Task: estimate the r2SCAN+rVV10 result for Ga1 In6 Sb7 [#1].
Answer: calculated electronic gap between occupied and empty levels 0.000 eV

Q: What does MACE-MPA-0 (machine-learned potential) give for the (100) Co5 Fe1 Ni2 surface [#139] (t_film = 6.9 Å)?
A: The surface energy γ is 2.42 J m⁻².

Q: What does HSE06 hybrid DFT give for Hg1 Se1 Te4 Zn4 [#8]?
A: The calculated minimum direct band gap is 1.323 eV.

Task: estimate the r2SCAN meta-GGA result for substitutional Mg on the Si site (Mg_Si) in C54-TiSi2 (on 1 of 24 sublattice sites).
Answer: substitutional energy 1.58 eV